First-principles data

Calculations on the (010) surface plane of Hf3AlN (Cmcm) with r²SCAN+rVV10 yield a work function of 4.8 eV.
With r²SCAN+rVV10, we obtain for the (01-12) surface plane of Nb6MoRu (R-3m) a work function of 3.7 eV.
With DFT-r2SCAN, we obtain for the (101) surface plane of Mn4FeGa5 (P4/mmm) a work function of 4.1 eV.
With DFT-r2SCAN, we obtain for the (21-32) surface plane of Hf5Al3N (P6_3/mcm) a work function of 3.6 eV.